formula, symmetry, system, theory, surface energy [J m⁻²]
MgSi2C2, "R-3m, rhombohedral", (0001) surface, r²SCAN, 1.63
AcRu2Ge2, "I4/mmm, tetragonal", (103) surface, GGA-PBEsol, 1.51